Crystal & Space group & System & Method & Remark & ⁵⁷Fe isotropic HFC constant [MHz] & Anisotropic ⁵⁷Fe hyperfine coupling constant b (A∥ = a + 2b) [MHz] \\
\hline
alpha-gallium nitride & - & complex formed by a substitutional Fe impurity at the Ga site and a substitutional Zn impurity at the Ga site, charge 0, spin 2, about C1 symmetry, nucleus: Fe with 4 N at 1.87 to 1.95 Å, part of the defect and with the most spin & hybrid DFT (HSE06) & transition-metal guests' couplings missed their lab check; the orbital term is left out, and may be large & -15.1 & 1.63 \\
monoclinic gallium oxide & - & complex formed by a substitutional Al impurity at the Ga site and a substitutional Fe impurity at the Ga site, charge 0, spin 5/2, on the Ga site with 6 O at a mean 2.00 Å and the Ga site with 6 O at a mean 2.00 Å, about C1 symmetry, nucleus: Fe with 6 O at 1.96 to 2.14 Å, part of the defect and with the most spin & hybrid DFT (HSE06) & transition-metal guests' couplings missed their lab check; the orbital term is left out, and may be large & -20.7 & 0.09 \\
zinc-blende gallium arsenide & F$\bar{4}$3m & interstitial Fe atom, charge +1, spin 3/2, about C3v symmetry, nucleus: Fe with 4 Ga at 2.56 to 2.62 Å and 6 As at 2.78 to 2.89 Å, part of the defect and with the most spin & DD-PBE0 on HSE06 geometries & transition-metal guests' couplings missed their lab check; the orbital term is left out, and may be large & -13.7 & 2.67 \\